When LiNbO3-type LiTaO3 (+2.25% shear deformation between [0001] and [11-20]) is calculated with SevenNet-l3i5 (machine-learned potential), the E(ε) − E(0) is 1.166 meV/atom and the shear stress τ is 1.522 GPa.

When monoclinic Ca1 Mg5 Se6 [C2/m] is calculated with GLLB-SC, the effective mass of electrons is 0.39 m_0.

When orthorhombic Hf1 In1 Zr4 [Cmmm] is calculated with r2SCAN meta-GGA, the electronic DOS in a window of about ±0.2 eV centered on the Fermi energy is 1.062 states/eV per atom.

When CaAuBi [P63mc] (+3% biaxial strain in the (0001) plane) is calculated with DFT-LDA, the electronic DOS in a window of about ±0.2 eV centered on the Fermi energy is 0.189 states/eV per atom.

When tetragonal Al1 In1 Ti2 [P4/mmm] (+1.6% biaxial (100) strain at constant perpendicular cell length) is calculated with MACE-MPA-0 (machine-learned potential), the E(ε) − E(0) is 6.982 meV/atom and the average in-plane normal stress (+ tensile, − compressive) is 3.812 GPa.

Experimentally, unstrained ZnIn2Se4 (defect chalcopyrite, I-4) has a band gap of 1.82 eV (photoelectric). When ZnIn2Se4 [R3m] (+1% biaxial strain in the (0001) plane) is calculated with vdW-DF2, the theoretical electronic band gap is 0.00 eV.

When L12 PdCu3 [Pm-3m] is calculated with LDA (VWN), the electronic DOS in a window of about ±0.2 eV centered on the Fermi energy is 0.393 states/eV per atom and the Fermi-surface average of vF is 6.785 10⁵ m/s.

We ran GGA-PBEsol on orthorhombic As1 Gd3 O7 [C2221] (keeping the Gd3NbO7 lattice) and found that its avg. NN distance rNN is 2.057 Å and its average As-site bond length (6 nearest neighbors) is 1.904 Å.

When trigonal Ag2 Li7 [P-31m] is calculated with HSE06 hybrid DFT, the E_f is -0.09 eV atom⁻¹.

We ran TM on cubic Dy1 Ni2 Pb1 [Fm-3m] and found that its magnetic moment is 1.26 μ_B/atom.

We ran PET-OMat-S (machine-learned potential) on trigonal La1 Lu1 O3 [P3m1] (ε_biax = +1.6% in the (11-20) plane) and found that its E(ε) − E(0) is 2.914 meV/atom and its average in-plane normal stress (+ tensile, − compressive) is 1.999 GPa.

When tetragonal Fe1 Ni9 Zn2 [P4/mmm] is calculated with GAM, the electronic DOS in a window of about ±0.4 eV centered on the Fermi energy is 1.016 states/eV per atom, the electron spin polarization in an energy window around EF is -56.65 % and the largest atomic spin magnetic moment is 2.990 μ_B.

We ran r2SCAN meta-GGA on HfZr2Ni4Ge4 [Immm] and found that its a is 3.913 Å, its lattice constant b is 6.477 Å, its lattice parameter c is 12.92 Å, its volumetric mass density is 8.988 g/cm3 and its avg. NN distance rNN is 2.493 Å.

When trigonal Au1 Bi3 Co1 Cu1 [P-3m1] is calculated with r2SCAN meta-GGA, the theoretical electronic band gap is 0.00 eV.

When monoclinic Al2 Co3 Ni1 [Cm] is calculated with HSE06 hybrid DFT, the electronic DOS in a window of about ±0.2 eV centered on the Fermi energy is 0.251 states/eV per atom, the electron spin polarization in an energy window around EF is -13.53 % and the largest atomic spin magnetic moment is 1.794 μ_B.

When tetragonal Fe1 Pb2 Rh4 Zn1 [P4/mmm] is calculated with HSE12, the magnetic moment is 0.49 μ_B/atom.

When PdNi2Au2In [P3m1] is calculated with GGA-PBEsol, the E_f is -0.06 eV atom⁻¹.

When trigonal Al4 As5 In2 Sb1 [P3m1] is calculated with PET-MAD-S 1.6 (machine-learned potential), the elastic constant C44 is 26.18 GPa, the ν_VRH is 0.279, the empirical Vickers hardness estimate is 4.756 GPa, the aggregate compressional wave velocity VP is 4.795 km s⁻¹, the polycrystalline transverse sound velocity is 2.653 km s⁻¹ and the Debye temperature from elastic constants is 297.9 K.

We ran GGA-PBEsol on monoclinic Co4 La1 Sn2 Y2 [C2/m] and found that its electronic DOS in a window of about ±0.2 eV centered on the Fermi energy is 0.887 states/eV per atom, its electron spin polarization in an energy window around EF is -7.74 % and its largest atomic spin magnetic moment is 0.654 μ_B.

We ran r2SCAN meta-GGA on tetragonal Ga1 Pt2 Sc1 [P4/mmm] and found that its volume per atom is 16.3 Å^3/atom.

When Ag3BiSe4 [I-42m] (-2.4% biaxial strain in the (001) plane) is calculated with vdW-DF-cx, the volume per atom is 28.0 Å^3/atom.

When orthorhombic C1 S2 Sc4 Se1 [Cccm] is calculated with v2-sregTM, the theoretical electronic band gap is 0.00 eV.

When Ca4PbBi2O2 [Pmm2] is calculated with LAK, the theoretical electronic band gap is 0.63 eV.

When monoclinic Cd1 Mg2 S4 Zn1 [Cm] (P = 3 GPa) is calculated with CHGNet 0.3.0 (machine-learned potential), the volume per atom is 21.9 Å^3/atom.